DFT results

Within HSE06, a rhombohedral ordered Cd₀.₅Hg₀.₅Se₀.₅Te₀.₅(112̄0) slab (R3m) (4.5 Å thin film) is found to have an ionization energy of 5.85 eV.

Within PBEsol+DMFT, monoclinic ZrNb₄CrC₆ (P2/m) (remark: not the ground state) is found to have a largest lasting moment of a d shell in the paramagnet of 1.888 μB and a largest instantaneous moment of a d shell of 2.546 μB.

Within r2SCAN, the (001) surface of Rh5Pt2 (I4/mmm) (13.4 Å film) is found to have a surface energy of 1.83 J/m2.

Within rev-vdW-DF2, a hexagonal ordered ZnW₀.₅Mo₀.₅N₂(112̄0) slab (P6̄m2) (4.3 Å thin film) is found to have a work function of 4.41 eV.

Within PET-OMAD-S (machine-learned potential), orthorhombic ordered InP₀.₅As₀.₅ (Pca2₁) is found to have a lowest optical phonon at the zone centre (negative if imaginary) of 47.04 cm⁻¹.

Within r2SCAN, cubic Ta₃Rh (Pm3̄n) is found to have a density of states within about 0.4 eV of the Fermi level of 0.597 states/eV per atom.

a tetragonal Sc₅Co₄Ga(101) slab (P4/mmm) (9.2 Å thin film) was studied in HSE06 (remark: doubtful: it includes the strain energy of another functional's geometry), where its surface energy equals 1.95 J/m2.

The neutral Al(In) defect in monoclinic ordered In₀.₂₅Al₀.₇₅N (P2₁) (32-atom cell, μi = μi(pure element)) was studied in vdW-DF-C09 (remark: doubtful: it includes the strain energy of another functional's geometry), where its defect formation energy equals -3.17 eV.

Within r2SCAN+D3(BJ)-ATM, the neutral Liᵢ defect in trigonal SrMoF₆ (P312) (24-atom simulation cell) is found to have a net spin moment of the cell of 7 μB and a largest spin moment on one atom of 1.488 μB.

an orthorhombic TaCo(110) slab (Cmcm) (12.7 Å thin film) was studied in PBEsol, where its density of states within about 0.2 eV of the Fermi level equals 1.076 states/eV per atom.

Within r2SCAN+D3(BJ), a neutral Zr vacancy in HfZrS3Te (P-3m1) (36-atom cell) is found to have a mean outward shift of the defect site's first shell of neighbours of 0.078 Å and a largest shift of a host atom of 0.778 Å.

Within PBEsol, hexagonal Ba₅Ca (P6̄2m) is found to have a volume of 54.4 Å³/atom.

Within r2SCAN, a tetragonal Y₄ScSb₅(100) slab (I4/m) (14.4 Å thin film) is found to have a density of states within about 0.2 eV of the Fermi level of 0.115 states/eV per atom.

trigonal BaPb₂S₃ (P3̄m1) was studied in MACE-MPA-0 (machine-learned potential), where its energy of formation equals -1.03 eV/atom.

The neutral V(N) defect (5-fold site) in tetragonal Hf₄N₅ (I4/m) (36-atom simulation cell) was studied in HSE06, where its density of states within about 0.4 eV of the Fermi level equals 0.171 states/eV per atom.

Within r2SCAN, HgZn3S3Se (P3m1) is found to have a lattice constant a of 3.934 Å and a lattice constant c of 26.08 Å.

The neutral V(C) defect (site 1 of 2) in trigonal TaNb₂CN₂ (P3m1) (48-atom simulation cell) was studied in PBEsol, where its density of states within about 0.4 eV of the Fermi level equals 0.330 states/eV per atom.

Within r2SCAN+SOC, trigonal SrAu₂Ga₂Sn (P3̄m1) is found to have a density of states within about 0.2 eV of the Fermi level of 0.350 states/eV per atom.

tetragonal MnPdGa₂ (P4/mmm) was studied in PBEsol, where its net moment equals 0.52 μB/atom.

Within BLYP, monoclinic TaNbSnO₆ (Cm) (remark: doubtful: the cell and its end members may not have kept one structure) is found to have an energy of mixing from Ta2SnO6 and Nb2SnO6 in the C2/m structure of -2.153 meV/atom.

monoclinic MnCo₄In₃ (C2/m) was studied in r2SCAN, where its net moment equals 0.92 μB/atom.

Within PBEsol, a tetragonal Hf₅Se₄(110) slab (I4/m) (7.3 Å thin film) is found to have a work function of 3.50 eV.

Within r2SCAN, tetragonal TiRh₃In₂ (P4/mmm) is found to have a volume of 16.0 Å³/atom.

Within PBEsol, the S(Br) defect (1-fold site) in tetragonal Rb₂TeBr₆ (I4/m) (1 out of 24) (remark: doubtful: the moment doesn't fit the electron count, so bands are partly filled on this k-mesh) is found to have a net spin moment of the cell of 0.501 μB and a largest spin moment on one atom of 0.099 μB.

Within HSE06, a cubic RhAsS(001) slab (P2₁3) (5.8 Å thin film) is found to have a calculated smallest direct gap of 0.977 eV.

Within PET-OMat-S (machine-learned potential), tetragonal HfTi₄MoSi₄ (P4/m) is found to have a shear modulus (Hill average) of 102.6 GPa, a Young's modulus (Hill average) of 251.5 GPa, an elastic constant C11 of 316.8 GPa, an elastic constant C12 of 88.40 GPa, an elastic constant C13 of 91.31 GPa and an elastic constant C33 of 219.6 GPa.

hexagonal MnGe (P6/mmm) was studied in LDA (remark: doubtful: it includes the strain energy of another functional's geometry), where its energy of formation equals -0.10 eV/atom.

Within PBEsol, a tetragonal MnFeAl(100) slab (P4/nmm) (4.2 Å thin film) is found to have a mean distance to the nearest neighbour of 2.413 Å, a distance between the film's outermost nuclei of 2.959 Å and a shortest distance between two atoms of 2.343 Å.

Within r2SCAN, the neutral Seᵢ defect in monoclinic CdZn₂S₂Se (Cm) (36-atom simulation cell) is found to have a calculated widest gap near the Fermi level of 1.381 eV and a calculated gap between filled and empty levels of 1.381 eV.

a rhombohedral Li₂CaAg₂P₂(101̄1) slab (R3̄m) (3.6 Å thin film) was studied in r2SCAN+D4+SOC, where its surface energy equals 1.20 J/m2.

Ir2BiSbSe2 (P21) was studied in HSEsol, where its calculated band gap equals 1.38 eV.

an orthorhombic Ru₃Ga₂Al(100) slab (Cmmm) (4.2 Å thin film) was studied in PBEsol, where its calculated band gap equals 0.00 eV.